First-principles data

Crystal & Case & Theory & Remark & Al 2p3/2 CLS relative to the substrate component [eV] \\
\hline
AlN(10-10), with one F on each top Al and one H on each top N & surface Al atom (bonded to F and 3 N, and to N of the adsorbate; 1.2 Å below the adsorbate-free surface's top heavy atom) beside intact adsorbed Hf(NMe2)4, coverage 1.08 per nm² & PBEsol ΔSCF on r2SCAN+rVV10 geometries & its lab check passed, but had no case like this & 0.67 \\